Simulation summary

- monoclinic ZrO2 in P21/c, Re on Zr's site, in its lowest form at each charge: HSE06 hybrid DFT (remark: the supercell may bias an open shell's anisotropy; not checked against measurements) ΔE^f (q = 0, hydrostatic, ΔV/V0 = -1.5%) -14 meV, ΔE^f (q = 0, hydrostatic, ΔV/V0 = +1.5%) 20 meV, formation energy at -2% (001) biaxial strain relative to the unstrained crystal, q = 0 -162 meV, formation energy at +2% (001) biaxial strain relative to the unstrained crystal, q = 0 138 meV, ΔEf (q = 0) at -1% strain under uniaxial stress along [100] 2 meV, ΔEf (q = 0) at +1% strain under uniaxial stress along [100] 0 meV
- α-cristobalite SiO2(101) with 4.9 single silanols per nm², C atom (in C16H36MgN4; bonded to 3 H and C; C-C 1.52 Å; one of 8 alike) of reacted bis(N,N'-diisopropylacetamidinato)magnesium (turned into C16H36MgN4 (with H2 from the slab, on O)), coverage 0.61 per nm²: r2SCAN ΔSCF on r2SCAN+rVV10 geometries (remark: not checked against measurements; other products may be lower) core-level C 1s binding-energy shift (relative to C bonded to 3 H and C in gaseous Mg(iPr-amd)2, 1.53 Å from its heavy neighbour) 0.51 eV, initial-state part of the C 1s shift (relative to C bonded to 3 H and C in gaseous Mg(iPr-amd)2, 1.53 Å from its heavy neighbour) 1.24 eV, final-state (screening) part of the C 1s shift (relative to C bonded to 3 H and C in gaseous Mg(iPr-amd)2, 1.53 Å from its heavy neighbour) -0.73 eV
- CH3C(CH2)(CH3)N on (110)-oriented tetragonal MoSi2 with a mixed Mo/Si terminating layer: rev-vdW-DF2 (remark: this method missed its lab check) formation energy w.r.t. CH4(g) + NH3(g) + H2(g) 1.95 eV
- gaseous PO2H, name: hydridodioxophosphorus: ωB97M-V without VV10//ωB97X-D3(BJ) (remark: not checked against measurements) average static electronic dipole polarizability 4.17 Å3
- amorphous InGaZnO4 (a-InGaZnO4), In atom (bonded to 5 O; to 6 O without the defect; 2.43 Å from the defect) at an O vacancy (charge +2; the missing O was bonded to 2 In and 2 Zn; nearest metals Zn at 2.2 Å, In at 2.4 Å, In at 2.4 Å, Ga at 3.0 Å and Zn at 3.5 Å): r2SCAN meta-GGA (remark: such values missed their lab check, which had only other elements; a learned potential made the glass; includes a lasting rearrangement of the glass) ¹¹⁵In C_Q 161 MHz, electric field gradient asymmetry parameter 0.17
- acid-mediated (H3O⁺) hydrolytic rupture of the Si–O bond in the oxidized-SiGe model compound SiF3-OGe(OH)3 in water, 3 further explicit waters, etchant at 1 mol/L, associative path: PBE0-D3(BJ)/SMD//B3LYP-D4 (remark: this method missed its lab check; probably too high, as the hydronium must stay beside the bond) Gibbs free energy of association of the separated reactants into the reactant complex at 25 °C 32.0 kJ mol⁻¹, Gibbs free energy of the first transition state (Si-O bond formation) relative to the separated reactants at 25 °C 51.5 kJ mol⁻¹, free-energy difference at 25 °C (first intermediate, an adduct, minus separated reactants) 39.1 kJ mol⁻¹, ΔG‡(TS2, H transfer) measured from the separated reactants at 25 °C 49.6 kJ mol⁻¹, second-intermediate free energy referenced to the free reactants (adduct, 25 °C) 49.9 kJ mol⁻¹, relative Gibbs energy of intermediate 3 (adduct, 25 °C, separated reactants = 0) 47.2 kJ mol⁻¹
- gas-phase dissociation Ru(allyl)Br → Ru(allyl) + Br: PBE0-D3(BJ)//ωB97X-D3(BJ) (remark: not checked against measurements) BDE at 0 K 3.69 eV
- HfZrO4 in P-1, No. 2, N atom occupying an O lattice site, an ordered alloy, on the 2i site with 1 Hf + 2 Zr + 1 O neighbours at a mean 2.20 Å: r2SCAN meta-GGA nearest-neighbour N–Hf distance, charge state 0 2.11 angstrom, displacement of N from the lattice site in charge state 0 0.04 angstrom
- isolated H⁰–Ag⁰ atom pair, lowest electronic state found, relative to the separate atoms: scalar-relativistic ωB97M-V (remark: not checked against measurements) interatomic potential energy U(r) at r = 0.05 Å 8839.0 eV, interatomic potential energy U(r) at r = 0.07 Å 5520.9 eV, interatomic potential energy U(r) at r = 0.1 Å 3212.9 eV, interatomic potential energy U(r) at r = 0.125 Å 2219.0 eV, interatomic potential energy U(r) at r = 0.15 Å 1610.0 eV, interatomic potential energy U(r) at r = 0.2 Å 947.6 eV
- non-crystalline Si3N4 with 4.3 surface NH2 and 4.3 surface NH per square nanometer, (2,4-dimethylpentadienyl)(ethylcyclopentadienyl)ruthenium adsorbed on a full inhibitor layer of acetylacetone (enol) (bound by Hacac + NH2* → C5H7O2* + NH3; 3.4 per nm²), less one molecule per cell,, 1.16 nm² cell, gas at 10 Pa: transition-state theory on HSE06-D3(BJ)//r2SCAN+rVV10 (remark: not checked against measurements; crowded by its periodic images; one patch of a glass that a learned potential made; the slab has a lower form; with estimated vibrations) log10 of the fractional coverage of physisorbed or chemisorbed intact molecules in equilibrium with the gas at 250 °C, not counting reactions -7.3
- gas-phase dissociation TaCl(OMe) → TaCl + OCH3: ωB97M-V//ωB97X-D3(BJ) (remark: not checked against measurements; a ground state's spin is unsure; spin-contaminated) BDE at 0 K 5.36 eV
- ferroelectric orthorhombic HfO2, Ta atom occupying a Hf lattice site, net spin 1 μB at charge -2 and 0 μB at charge -3, in a metastable form at charge -3: r2SCAN meta-GGA (remark: one charge is never the lowest (negative U); such barriers missed their lab check, and real ones can be far lower) classical electron trapping barrier from configuration-coordinate potential energy curves, defect charge -2 before capture 0.16 eV, non-radiative electron-capture barrier by Marcus theory, starting from charge state -2 0.09 eV